Compound  Symmetry  Functional  Result
AlNiGd  P-62m  DFT-r2SCAN  5d-projected electron count per Gd site in the occupied bands 2.3; barycentre of the filled part of the Gd 5d band referenced to the Fermi energy -2.28 eV; 4f-projected electron count per Gd site in the occupied bands 7.1; barycentre of the filled part of the Gd 4f band referenced to the Fermi energy -4.88 eV; 3d-projected electron count per Ni site in the occupied bands 8.9; barycentre of the filled part of the Ni 3d band referenced to the Fermi energy -1.93 eV
MnW3B4  Pmm2  DFT-r2SCAN  5d-projected electron count per W site in the occupied bands 4.9; barycentre of the filled part of the W 5d band referenced to the Fermi energy -4.25 eV; 3d-projected electron count per Mn site in the occupied bands 5.7; barycentre of the filled part of the Mn 3d band referenced to the Fermi energy -2.99 eV; 2p-projected electron count per B site in the occupied bands 2.6; barycentre of the filled part of the B 2p band referenced to the Fermi energy -5.91 eV
MnTiP2O8  P21/m  r²SCAN+U  2p-projected electron count per O site in the occupied bands 5.0; normalized first moment of the occupied O 2p projected density of states about the VBM -4.35 eV
CuRb3Cs2Sb2  R-3m  r²SCAN+rVV10  5p-projected electron count per Cs site in the occupied bands 6.0; normalized first moment of the occupied Cs 5p projected density of states about the VBM -9.90 eV; 4p-projected electron count per Rb site in the occupied bands 6.0; normalized first moment of the occupied Rb 4p projected density of states about the VBM -12.36 eV; 3d-projected electron count per Cu site in the occupied bands 9.8; normalized first moment of the occupied Cu 3d projected density of states about the VBM -1.83 eV